Calculated properties

compound	space group	system	theory	formation enthalpy [eV]
trigonal VTaC₂	P3, No. 143	neutral interstitial C (Cᵢ), 36-atom supercell, referenced to the pure elements	PET-MAD-S 1.6 (machine-learned potential)	0.36